| compound | symmetry | system | functional | computed largest E_g near the Fermi energy [eV] | computed HOMO-LUMO gap [eV] |
|---|---|---|---|---|---|
| Ga3Al3N5P | Cm | neutral aluminum vacancy defect (next to 4 N), 36-site supercell | hybrid DFT (HSE06) | 0.880 | 0.000 |
| W2Mo2Se5Te3 | Pm | neutral selenium vacancy defect (site 1 of 5), 24-site supercell | rev-vdW-DF2 | 0.569 | 0.569 |